DFT results

r²SCAN run on V3C2 (Cmcm), chlorine interstitial finished: net spin moment change of the simulation cell after inserting one chlorine atom = 0.00 Bohr magnetons
r²SCAN run on Mn3CoSi4 (R3), interstitial Cl finished: net spin moment change of the simulation cell after inserting one chlorine atom = -3.81 Bohr magnetons
r²SCAN run on Hf2Al4C5 (R-3m), chlorine interstitial finished: net spin moment change of the simulation cell after inserting one chlorine atom = 0.00 Bohr magnetons
r²SCAN+rVV10 run on Ge2AsTe6 (C2/c), chlorine interstitial finished: net spin moment change of the simulation cell after inserting one chlorine atom = 0.00 Bohr magnetons
r²SCAN run on Ta2S (Pbcm), chlorine interstitial finished: net spin moment change of the simulation cell after inserting one chlorine atom = 0.00 Bohr magnetons
r²SCAN run on Co6Al19 (C2/m), chlorine interstitial finished: net spin moment change of the simulation cell after inserting one chlorine atom = 0.00 Bohr magnetons
r²SCAN run on δ′-niobium mononitride, chlorine interstitial finished: net spin moment change of the simulation cell after inserting one chlorine atom = 0.00 Bohr magnetons
r²SCAN run on Zr3RuO (Cmcm), chlorine interstitial finished: net spin moment change of the simulation cell after inserting one chlorine atom = 0.00 Bohr magnetons